DFT results

Within PBEsol ΔSCF on r2SCAN+rVV10 geometries, a surface Hf atom (bonded to 6 O, and to S of the adsorbate; 1.6 Å below the adsorbate-free surface's top heavy atom) beside intact adsorbed COS on hydroxylated (-111) surface of monoclinic HfO2 with 2.3 terminal and 2.3 bridging OH groups per nm² (coverage = 0.76/nm2) (remark: its lab check passed, but had no case like this; its calibration, in a metal, may not carry over; at best metastable, as a reacted form is lower; less sure for a transition metal in a compound) is found to have a Hf 4f7/2 binding energy (referenced to the vacuum level of the adsorbate-free surface, calibrated to one measured line) of 21.11 eV.